Simulation summary

When a Si dangling bond (backed by two Si and one Ge, a model of the Pb1 centre) with added SH near the interface of SiO$_{2}$ on biaxially strained Si$_{0.75}$Ge$_{0.25}$(001) (in-plane lattice constant of Si) (1.0 Å into the Si0.75Ge0.25 from interface 1) is calculated with DFT-HSE06 (remark: one site in one model; the site was built around H, so may be tight; a lower structure may be missing; the passivant also bonds to other atoms; its depth differs with its charge; not checked against measurements), the passivation reaction energy (negative if exothermic) exchanging atoms with orthorhombic S8 and H2 molecules (Fermi level at mid-gap of Si0.75Ge0.25) is -0.89 eV and the H$_{2}$S-based passivation reaction energy with 1/2 H$_{2}$ by-product (negative if exothermic), Fermi energy at mid-gap of Si$_{0.75}$Ge$_{0.25}$ is -0.47 eV.

When an As dangling bond (backed by one As, one Ga and one In) with added SH near the interface of Al$_{2}$O$_{3}$ on As-terminated In$_{0.5}$Ga$_{0.5}$As(001) (0.9 Å into the In0.5Ga0.5As from interface 1, the upper As-terminated (001) face of In0.5Ga0.5As against Al2O3) is calculated with HISS (remark: one site in one model; the site was built around H, so may be tight; a lower structure may be missing; the passivant also bonds to other atoms; not checked against measurements), the passivation reaction energy (negative if exothermic) exchanging atoms with orthorhombic S8 and H2 molecules (Fermi level at mid-gap of In0.5Ga0.5As) is -0.91 eV and the H$_{2}$S-based passivation reaction energy with 1/2 H$_{2}$ by-product (negative if exothermic), Fermi energy at mid-gap of In$_{0.5}$Ga$_{0.5}$As is -0.41 eV.